{"formula": "zinc blende GaAs", "case": "Ga on the As site neighboring Ga on the As site, charge 0, spin 1, about Cs symmetry, nucleus: As with 4 Ga at 2.44 to 2.46 Å, 4.11 Å from the atom with the most spin, mean of 2 alike", "xc": "HSE06", "remark": "the ground state is unsure; the isotropic part lacks core polarization; in a test radical the isotropic part was over 25% off the all-electron value", "A_iso(⁷⁵As) [MHz]": 15.0, "axial component T of the As-75 hyperfine tensor (A∥ = a_iso + 2T) [MHz]": 7.42}